{"formula": "ferroelectric orthorhombic HfO2", "case": "Ta_Hf-H_i, q = -1, point group C1", "xc": "DFT-r2SCAN", "H-Ta bond distance at the defect site [Å]": 1.811, "total spin moment m_spin [μB]": 1}
{"formula": "cubic BAs", "case": "As_B-V_B, charge -1, atom: As with 3 B at 2.07 Å, 2.0 Å from the defect", "xc": "HSE06 ΔSCF on r2SCAN geometries", "remark": "such values missed their lab check; one k-point can split like atoms by about 0.3 eV", "As 3d XPS chemical shift relative to the defect-free host [eV]": -1.79}
{"formula": "NbC", "sg": "Fm-3m", "case": "N migration by the interstitial mechanism, under 1 bar each of NH3 and H2, as if the solution stayed dilute and no compound formed", "xc": "r2SCAN+rVV10 + harmonic transition-state theory on rescaled r2SCAN geometries and vibrations", "remark": "not checked against measurements; the defect's cell may have distorted, which slightly raises its energy; the barrier differs much at the rougher settings that chose the path", "log10 P (permeability in atoms/m/s, T = 100 °C)": -47.2, "log10 P (permeability in atoms/m/s, T = 400 °C)": -15.5, "log10 P (permeability in atoms/m/s, T = 800 °C)": -0.6}
{"formula": "Al(100) + 12.6 Br/nm² (adsorbed on the bare surface)", "case": "reaction Br(g) → Br(surface), 1.27 nm^2 surface supercell", "xc": "rev-vdW-DF2//r2SCAN+rVV10", "remark": "r2SCAN+rVV10 missed its lab check; a rebuilt layer, which a real surface needn't reach", "ΔEr averaged over coverage from 0 to this value [eV]": -3.02}
{"formula": "α-cristobalite SiO2(101) slab bearing 4.9 single silanols (≡Si-OH) per square nanometer of surface", "case": "band of the scissor of CH2 bonded to C and N (mixed with the scissor of CH2 bonded to two C; 3 modes per cell) at the reacting site after the step O-H* + SiMe3(NC4H8) → O-SiMe2(NC4H8)* + CH4, supercell cross-section 1.6 nm²", "xc": "r2SCAN+rVV10", "remark": "such values missed their lab check in r2SCAN+rVV10; the product may have lower forms", "intensity-weighted mean harmonic frequency [cm-1]": 1491, "harmonic vibrational frequency upon H-to-D isotopic substitution [cm-1]": 1082}
{"formula": "H2 on an otherwise clean Ni(111) surface", "case": "molecular adsorbate, areal density 1.20 nm⁻²", "xc": "rev-vdW-DF2", "remark": "the same calculation in r2SCAN+rVV10 missed its lab check; partly dissociated, with a bond stretched by over 18%; at best metastable, as a reacted form is lower in r2SCAN+rVV10", "electronic adsorption energy ΔE_ads, exothermic negative [eV]": -0.26}
{"formula": "previously adsorbate-free (110) face of rutile-structure GeO2 loaded with 8.4 HF per square nanometer", "case": "1.07 nm^2 surface supercell", "xc": "r2SCAN+rVV10", "remark": "sensitive to the slab's thickness", "mean net atomic charge (Bader) before modification, surface O that gains 1 added H neighbors [e]": -1.23, "⟨q_Bader⟩ after modification, surface O coordinated by 1 added H [e]": -1.27, "average initial length of the O–Ge back bonds left unbroken by the modification, for surface O atoms that bond to 1 added H [Å]": 1.787, "mean bond distance from surface O carrying 1 added H to its back-bonded Ge neighbors, intact bonds, after modification [Å]": 1.904}
{"formula": "excess oxygen atom in a-TiB2", "case": "in one cell, at the most stable site, with nearby atoms B 1.47, Ti 1.96, Ti 1.97, Ti 2.04 Å away, without zero-point energy", "xc": "PBEsol on rescaled r2SCAN geometries", "remark": "not checked against measurements; a learned potential made the glass", "solution energy per atom at the energetically most favourable site, relative to spin-triplet O2(g) [eV]": -3.44}
{"formula": "Ge", "case": "C_Ge-H_i, at the measured lattice, charge 0, C3v symmetry, atom: the defect's C, with 1 H and 3 Ge as neighbours", "xc": "DFT-r2SCAN", "on-site force constant along the stiffest axis (all other atoms fixed) [eV/Å²]": 32.6, "middle eigenvalue of the on-site force-constant matrix with all other atoms held fixed [eV/Å²]": 13.8, "lowest eigenvalue of the single-atom Hessian (all other atoms frozen) [eV/Å²]": 13.8}
{"formula": "α-In2Se3-type In2S2Se monolayer ordered S-In-S-In-Se upward", "case": "reversed state with the fourfold cation uppermost, in-plane lattice held at the polar value, polar state having the fourfold cation beneath", "xc": "DFT (LDA)", "remark": "not checked against measurements", "ΔE_tot w.r.t. the polar polymorph [meV per 5-atom cell]": -1.10, "electrostatic potential difference (top vacuum minus bottom vacuum) [V]": 1.652}
{"formula": "the gas-phase dissociative ionization e⁻ + BMe2(SMe) → BMe2 + SMe⁺ (rearranged) + 2 e⁻", "xc": "PBE0-D3(BJ)//ωB97X-D3(BJ)", "remark": "not checked against measurements", "0 K thermochemical threshold energy [eV]": 12.47}
{"formula": "the gas-phase dissociative ionization e⁻ + AcOnBu → nBu⁺ (rearranged) + OAc + 2 e⁻", "case": "parent molecule: butyl acetate", "xc": "CCSD(T)//ωB97X-D3(BJ)", "0 K thermochemical threshold energy [eV]": 10.98}